| Compound | Space group | Method | Result |
|---|---|---|---|
| BrCl2HO2 | P2_1, no. 4 | r2SCAN+D4 | density 2.25 g/cm³; energy above competing phases 250 meV/atom |
| Au5Mn2 | C2/m, no. 12 | PBE | density 15.24 g/cm³; energy above competing phases 7 meV/atom; cohesive energy 3.37 eV/atom; states at Fermi level 0.30 per eV per atom |
| Hf2N2S | P-3m1, no. 164 | r2SCAN | density 9.73 g/cm³; energy above competing phases 15 meV/atom; cohesive energy 7.03 eV/atom |
| GdNiGe2 | Cmcm | r2SCAN | density 8.41 g/cm³; energy above competing phases -22 meV/atom; cohesive energy 4.84 eV/atom; states at Fermi level 0.40 per eV per atom |
| MnZn | Fd-3m, no. 227 | r2SCAN | density 7.18 g/cm³; energy above competing phases 12 meV/atom; cohesive energy 2.45 eV/atom; states at Fermi level 0.46 per eV per atom |
| Cs3(OH)3·2H2O | Imm2, no. 44 | r2SCAN+rVV10 | density 3.98 g/cm³; energy above competing phases 17 meV/atom; cohesive energy 3.55 eV/atom |
| GaNTm3 | Pm-3m, no. 221 | PBE | density 9.71 g/cm³; energy above competing phases -11 meV/atom; states at Fermi level 0.36 per eV per atom |
| Rb2Be2O3 | Cmce | r2SCAN+rVV10 | density 3.75 g/cm³; energy above competing phases 4 meV/atom; cohesive energy 4.89 eV/atom |